Crystal & Space group & Theory & Computed direct band gap [eV] & observed \\
\hline
zinc-blende InP & F4̄3m & DFT-HSE06 & 1.36 & band gap 1.35 eV (cubic (-43m)) \\
SnK₂Se₃ & P1̄ & r2SCAN+rVV10 & 2.09 & - \\